{"formula": "ordered MoVS3.5Te0.5", "sg": "P3m1", "case": "neutral Va_S defect (site 6 of 7), supercell size: 36 atoms, reference: pure elements", "xc": "PET-OMat-S (machine-learned potential)", "remark": "doubtful: it includes the strain energy of another functional's geometry", "formation energy [eV]": 1.40}
{"formula": "ordered Mg2In2.5Ga0.5", "sg": "P-1", "xc": "LDA", "density of states within about 0.2 eV of the Fermi level [states/eV per atom]": 0.372}